Simulation summary

Compound; Case; Method; Remark; Result
the gas-phase ligand exchange InF3 + Si(CH3)3(N(CH3)2) → In(N(CH3)2)F2 + SiF(CH3)3; -; transition-state theory with Eckart tunneling on PBE0-D3(BJ)//ωB97X-D3(BJ); "not checked against measurements; overstated, as the saddle lies below the reactants"; "log₁₀ of the rate coefficient in cm³ molecule⁻¹ s⁻¹ at 100 °C in the high-pressure limit -9.7; log₁₀ of the rate coefficient in cm³ molecule⁻¹ s⁻¹ at 200 °C in the high-pressure limit -10.6; log₁₀ of the rate coefficient in cm³ molecule⁻¹ s⁻¹ at 300 °C in the high-pressure limit -11.5; log₁₀ of the rate coefficient in cm³ molecule⁻¹ s⁻¹ at 400 °C in the high-pressure limit -12.1"
gas-phase conversion of Ta(CH3O)5 to Ta(NH2NH)(CH3O)4 via protonolysis by N2H4 with release of CH3OH; -; transition-state theory with Eckart tunneling on ωB97M-V//ωB97X-D3(BJ); this method missed its lab check on rates; "log₁₀ of the rate coefficient in cm³ molecule⁻¹ s⁻¹ at 100 °C in the high-pressure limit -16.8; log₁₀ of the rate coefficient in cm³ molecule⁻¹ s⁻¹ at 200 °C in the high-pressure limit -16.4; log₁₀ of the rate coefficient in cm³ molecule⁻¹ s⁻¹ at 300 °C in the high-pressure limit -16.2; log₁₀ of the rate coefficient in cm³ molecule⁻¹ s⁻¹ at 400 °C in the high-pressure limit -15.9"
CrO2Cl2 + AlH(CH3)2 → CrH(O)2Cl + Al(CH3)2Cl (gas-phase ligand exchange); -; transition-state theory with Eckart tunneling on CCSD(T)//ωB97X-D3(BJ); "not checked against measurements; one step's saddle wasn't found in DFT; overstated, as the saddle lies below the reactants; its basis overbinds saddles with such heavy atoms, so the barrier is probably too low"; "log₁₀ of the rate coefficient in cm³ molecule⁻¹ s⁻¹ at 100 °C in the high-pressure limit -12.8; log₁₀ of the rate coefficient in cm³ molecule⁻¹ s⁻¹ at 200 °C in the high-pressure limit -13.2; log₁₀ of the rate coefficient in cm³ molecule⁻¹ s⁻¹ at 300 °C in the high-pressure limit -13.5; log₁₀ of the rate coefficient in cm³ molecule⁻¹ s⁻¹ at 400 °C in the high-pressure limit -13.6"
TaF5 + SiCl(CH3)3 → TaClF4 + SiF(CH3)3 (gas-phase ligand exchange); -; transition-state theory with Eckart tunneling on ωB97M-V//ωB97X-D3(BJ); not checked against measurements; "log₁₀ of the rate coefficient in cm³ molecule⁻¹ s⁻¹ at 100 °C in the high-pressure limit -18.4; log₁₀ of the rate coefficient in cm³ molecule⁻¹ s⁻¹ at 200 °C in the high-pressure limit -17.6; log₁₀ of the rate coefficient in cm³ molecule⁻¹ s⁻¹ at 300 °C in the high-pressure limit -17.1; log₁₀ of the rate coefficient in cm³ molecule⁻¹ s⁻¹ at 400 °C in the high-pressure limit -16.8"
gas-phase protolysis Pt(CH3)2CpI + HI → Pt(CH3)CpI2 + CH4; -; transition-state theory with Eckart tunneling on PW6B95-D3(BJ)//ωB97X-D3(BJ); the same calculation in ωB97M-V missed its lab check on rates; "log₁₀ of the rate coefficient in cm³ molecule⁻¹ s⁻¹ at 100 °C in the high-pressure limit -28.4; log₁₀ of the rate coefficient in cm³ molecule⁻¹ s⁻¹ at 200 °C in the high-pressure limit -25.4; log₁₀ of the rate coefficient in cm³ molecule⁻¹ s⁻¹ at 300 °C in the high-pressure limit -23.3; log₁₀ of the rate coefficient in cm³ molecule⁻¹ s⁻¹ at 400 °C in the high-pressure limit -21.9"
the gas-phase abstraction Ti(CH3)Cl3 + CH3 → Ti(CH2)Cl3 + CH4; -; transition-state theory with Eckart tunneling on ωB97M-V//ωB97X-D3(BJ); not checked against measurements; "log₁₀ of the rate coefficient in cm³ molecule⁻¹ s⁻¹ at 100 °C in the high-pressure limit -17.5; log₁₀ of the rate coefficient in cm³ molecule⁻¹ s⁻¹ at 200 °C in the high-pressure limit -16.7; log₁₀ of the rate coefficient in cm³ molecule⁻¹ s⁻¹ at 300 °C in the high-pressure limit -16.1; log₁₀ of the rate coefficient in cm³ molecule⁻¹ s⁻¹ at 400 °C in the high-pressure limit -15.6"
gas-phase conversion of W(CH3)5F to W(CH3)4F2 via protonolysis by HF with release of CH4; -; transition-state theory with Eckart tunneling on PW6B95-D3(BJ)//ωB97X-D3(BJ); the same calculation in ωB97M-V missed its lab check on rates; "log₁₀ of the rate coefficient in cm³ molecule⁻¹ s⁻¹ at 100 °C in the high-pressure limit -16.8; log₁₀ of the rate coefficient in cm³ molecule⁻¹ s⁻¹ at 200 °C in the high-pressure limit -16.3; log₁₀ of the rate coefficient in cm³ molecule⁻¹ s⁻¹ at 300 °C in the high-pressure limit -15.9; log₁₀ of the rate coefficient in cm³ molecule⁻¹ s⁻¹ at 400 °C in the high-pressure limit -15.6"
gas-phase conversion of SiBr(NH2)3 to Si(NH2)4 via protonolysis by NH3 with release of HBr; -; transition-state theory with Eckart tunneling on PW6B95-D3(BJ)//ωB97X-D3(BJ); the same calculation in ωB97M-V missed its lab check on rates; "log₁₀ of the rate coefficient in cm³ molecule⁻¹ s⁻¹ at 100 °C in the high-pressure limit -21.6; log₁₀ of the rate coefficient in cm³ molecule⁻¹ s⁻¹ at 200 °C in the high-pressure limit -19.9; log₁₀ of the rate coefficient in cm³ molecule⁻¹ s⁻¹ at 300 °C in the high-pressure limit -18.9; log₁₀ of the rate coefficient in cm³ molecule⁻¹ s⁻¹ at 400 °C in the high-pressure limit -18.1"
the gas-phase reaction CoCp2 + SiF(OSiH3)3 → CoCpF + Si(OSiH3)3(cyclo[CHCHCHCHCH]); "second reactant: a molecular model of a fluoride; surface modeled: silica"; transition-state theory with Eckart tunneling on PBE0-D3(BJ)//ωB97X-D3(BJ); "not checked against measurements; needs a change of spin, so may be far slower; another path, which needs no crossing of spins, may set the rate"; "base-10 logarithm of the bimolecular rate constant in cm³/(molecule·s) at 100 °C for the quartet pathway in the high-pressure limit -34.8; base-10 logarithm of the bimolecular rate constant in cm³/(molecule·s) at 200 °C for the quartet pathway in the high-pressure limit -30.8; base-10 logarithm of the bimolecular rate constant in cm³/(molecule·s) at 300 °C for the quartet pathway in the high-pressure limit -28.1; base-10 logarithm of the bimolecular rate constant in cm³/(molecule·s) at 400 °C for the quartet pathway in the high-pressure limit -26.2"
gas-phase oxidative addition CuCp + SiH4 → CuH(SiH3)Cp; -; transition-state theory with Eckart tunneling on PBE0-D3(BJ)//ωB97X-D3(BJ); "the same calculation in ωB97M-V missed its lab check on rates; part of the path wasn't followed, so the barrier may be higher; needs a change of spin, so may be far slower; may be far slower at low pressure; a path in another spin may be far faster"; "decadic logarithm of the infinite-pressure rate coefficient in cm³ s⁻¹ molecule⁻¹ for the triplet route at 100 °C -33.6; decadic logarithm of the infinite-pressure rate coefficient in cm³ s⁻¹ molecule⁻¹ for the triplet route at 200 °C -28.9; decadic logarithm of the infinite-pressure rate coefficient in cm³ s⁻¹ molecule⁻¹ for the triplet route at 300 °C -25.7; decadic logarithm of the infinite-pressure rate coefficient in cm³ s⁻¹ molecule⁻¹ for the triplet route at 400 °C -23.5"
the gas-phase protolysis IrF6 + CH3SH → Ir(CH3S)F5 + HF; -; transition-state theory with Eckart tunneling on PW6B95-D3(BJ)//ωB97X-D3(BJ); "the same calculation in ωB97M-V missed its lab check on rates; one step's saddle wasn't found in DFT; needs a change of spin, so may be far slower; strong spin-orbit coupling is left out"; "base-10 logarithm of the bimolecular rate constant in cm³/(molecule·s) at 100 °C for the quartet pathway in the high-pressure limit -13.4; base-10 logarithm of the bimolecular rate constant in cm³/(molecule·s) at 200 °C for the quartet pathway in the high-pressure limit -13.2; base-10 logarithm of the bimolecular rate constant in cm³/(molecule·s) at 300 °C for the quartet pathway in the high-pressure limit -13.1; base-10 logarithm of the bimolecular rate constant in cm³/(molecule·s) at 400 °C for the quartet pathway in the high-pressure limit -12.9"
gas-phase oxidative addition of CH4 to IrH(CO)3 to form IrH2(CH3)(CO)3; -; transition-state theory with Eckart tunneling on PBE0-D3(BJ)//ωB97X-D3(BJ); "the same calculation in ωB97M-V missed its lab check on rates; may be far slower at low pressure"; "log₁₀ of the rate coefficient in cm³ molecule⁻¹ s⁻¹ at 100 °C in the high-pressure limit -25.6; log₁₀ of the rate coefficient in cm³ molecule⁻¹ s⁻¹ at 200 °C in the high-pressure limit -22.9; log₁₀ of the rate coefficient in cm³ molecule⁻¹ s⁻¹ at 300 °C in the high-pressure limit -21.1; log₁₀ of the rate coefficient in cm³ molecule⁻¹ s⁻¹ at 400 °C in the high-pressure limit -19.9"